{"compound": "amorphous InGaZnO4 (cooled at 3 K/ps)", "system": "Ga atom (bonded to 5 O; 3.72 Å from the defect) at interstitial H (charge +1; as a hydroxyl; nearest metals Zn at 2.4 Å, Zn at 2.4 Å, In at 2.5 Å, Ga at 2.6 Å and Ga at 2.9 Å)", "method": "DFT (r2SCAN)", "remark": "not checked against measurements; a learned potential made the glass; includes a lasting rearrangement of the glass; without the cell's charged background, about 0.2 eV higher per unit of positive charge; with the core hole its sign may differ", "initial-state ΔBE(Ga 1s) vs. the Ga mean in the defect-free film [eV]": -0.07, "Ga 1s BE shift (initial state only, same atom, defective minus pristine) [eV]": 0.06}